Calculated properties

RbBr2 in #139; PET-OMAD-S (machine-learned potential); enthalpy of formation: -1.33 eV atom⁻¹
Li2TiTeO6 in #146; RPA@r²SCAN; enthalpy of formation: -2.16 eV atom⁻¹
NbMoSi in #46; AM05 (remark: doubtful: it includes the strain energy of another functional's geometry); enthalpy of formation: -0.52 eV atom⁻¹
HfMoNiSi2 in #119; PET-OMat-S (machine-learned potential); enthalpy of formation: -0.44 eV atom⁻¹